compound & symmetry & case & functional & remark & ²⁷Al principal hyperfine constant Aii (smallest in magnitude) [MHz] & intermediate-magnitude principal component of A(²⁷Al) [MHz] & largest-magnitude principal value of the ²⁷Al hyperfine tensor [MHz] \\
\hline
AlN & - & N vacancy, charge -2, spin 1/2, about Cs symmetry, nucleus: Al with 3 N at 1.95 to 1.96 Å, 2.69 Å from the atom with the most spin, mean of 2 alike & HSE06 & the isotropic part lacks core polarization & 284 & 305 & 355 \\
α-Al2O3 & R-3c & interstitial Fe, charge 0, spin 1, about S6 symmetry, nucleus: Al with 6 O at 1.87 to 2.05 Å and 1 Fe at 2.13 Å, 2.13 Å from the atom with the most spin, mean of 2 alike & HSE06 & the isotropic part lacks core polarization & -62.4 & -63.3 & -63.3 \\
alpha-quartz O2Si & P3221 & F-on-O substitution paired with an Al-on-Si substitution, charge -1, spin 1/2, about C1 symmetry, nucleus: Al with 3 O at 1.71 to 1.73 Å and 1 F at 1.76 Å, part of the defect, 2.97 Å from the atom with the most spin & HSE06 & this charge is never the stable one; the isotropic part lacks core polarization & 3.86 & 4.09 & 11.5 \\